Simulation summary

According to HSE06 on r2SCAN geometries, a Ga atom (bonded to 4 O; 2.86 Å from the defect) at interstitial H (charge -1; as H on metal; nearest metals In at 1.8 Å, In at 2.2 Å, Ga at 2.7 Å, Zn at 2.8 Å and Ga at 2.9 Å) in amorphous In-Ga-Zn oxide (In:Ga:Zn = 2:1:2) (remark: such values missed their lab check; a learned potential made the glass; usually not the lowest form at this charge) has a quadrupole coupling C_Q of ⁷¹Ga of 16.2 MHz. At the DFT-PBEsol level, a 4-atom Ti cluster on bare tetragonal W2N(001), of the β-Mo2N type (lowest form found, unreacted with the surface) (remark: the same calculation in r2SCAN+rVV10 missed its lab check; the intact adatom is only metastable; rests on an intact structure that is metastable against reacting with the surface; the surface is metastable, as it has a lower form) shows a binding energy per atom against isolated adatoms (positive if bound) of 0.50 eV and an energy to detach one atom as an isolated adatom of 1.17 eV. According to HISS, a carbon-on-silicon substitution adjacent to a hafnium-on-silicon substitution in β-Si$_3$N$_4$ (spin magnetic moments of 0 and 1 μB in charge states -2 and -3, respectively) (remark: it has rearranged away from the named sites; such values missed their lab check) has a relaxation energy (charge -2, from the geometry of charge -3) of 1.00 eV, a Huang Rhys factor (charge -2, from the geometry of charge -3) of 14, an effective phonon energy (charge -2, along the -2/-3 configuration coordinate) of 65 meV, a relaxation energy (charge -3, from the geometry of charge -2) of 0.93 eV, a Huang Rhys factor (charge -3, from the geometry of charge -2) of 13 and an effective phonon energy (charge -3, along the -2/-3 configuration coordinate) of 64 meV. According to DFT-r2SCAN, Zn at the coincidence interface of Rh(111) with Si-terminated 3C-SiC(111) (substituting on the most compressed Rh site, one solute atom per 0.75 nm², matched at 4:3 surface cells, rotated by 30°, SiC strained by 0.7% and 0.7%) (remark: not checked against measurements; an idealized interface, with no sites tried inside the SiC) has a segregation energy from a substitutional site in bulk Rh (negative if bound) of -0.10 eV.